DFT results

Co₂Ga₂Se₅ (P3̄m1, #164) (3 GPa) was studied in rVV10, where its volume equals 20.3 Å³ per atom.
α-KrF₂ (2 GPa) was studied in HSE06+D3, where its volume equals 17.3 Å³ per atom.
Within r²SCAN, CrPt₅P (P4/mmm, #123) (parallel spin configuration) is found to have a volume of 15.1 Å³ per atom.
Within PET-OMat-S (machine-learned potential), Ta₅Mo₃ (P4/mmm, #123) is found to have a volume of 17.2 Å³ per atom.